Compound & Space group & System & Theory & Result \\
\hline
CdMgSSe & No. 156 & - & GGA-PBEsol & formation energy -0.93 eV/atom \\
N6NbTi2WZr2 & No. 156 & superlattice with a 2 + 2 repeat & GGA-PBEsol & density of states within about 0.4 eV of the Fermi level 0.425 states/eV per atom \\